LDA gives a sheet of Ga2TeSe an EA of 4.32 eV. mBEEF gives Ca2SiTe3Se in Amm2 an average volume per atom of 33.3 Å³ per atom. N12-SX gives N substituting for O (site 2 of 9) in US2O9 in P-1 (2.78% N) (remark: doubtful) a calculated maximum gap around the Fermi energy of 3.030 eV. HSE06 predicts that the Sb_Mg defect in MgCN2 in P63/mmc (1/18 substitution) has a calculated maximum gap around the Fermi energy of 2.337 eV, a calculated occupied-unoccupied gap of 1.436 eV, a total magnetic moment per cell of 1 Bohr magnetons and a max. atomic spin moment ms of 0.314 Bohr magnetons. HSE06 predicts that the (100) surface of HfGeSe in P4/nmm (film 7.4 angstroms in thickness) has a VBM depth below vacuum of 4.60 eV. r2SCAN predicts that the (110) surface of RuFeAl2 in Fm-3m (film 4.1 angstroms in thickness) has an electronic density of states near the Fermi level (within about 0.2 eV) of 0.815 states/eV per atom, a near-EF spin polarization of -49.35 % and a max. atomic spin moment ms of 2.885 Bohr magnetons. PBEsol gives cubic Cs2NaFeCl6 a magnetic moment per atom of 0.50 μB per atom. SCAN predicts that the (0001) surface of LaBiO3 in R-3 (film 9.9 angstroms in thickness) has a VBM depth below vacuum of 2.31 eV. r2SCAN+D3(BJ) gives the (100) surface of IrAl3 in P42/mnm (film 9.8 angstroms in thickness) an electronic density of states near the Fermi level (within about 0.2 eV) of 0.388 states/eV per atom. PBEsol gives the (100) surface of BaPt2Al2 in P4/nmm (film 11.1 angstroms in thickness) a surface energy per unit area of 0.96 J/m^2. PBEsol gives the V_Zn^{×} defect in HfZrMoZn in P4mm (supercell size: 32 atoms) an electronic density of states near the Fermi level (within about 0.4 eV) of 0.846 states/eV per atom. r2SCAN+rVV10 predicts that the V_In^{×} defect in In2GaAl3Sb6 in Pmm2 (supercell size: 48 atoms) (remark: doubtful) has a total magnetic moment per cell of 0.000 Bohr magnetons and a max. atomic spin moment ms of 0.000 Bohr magnetons.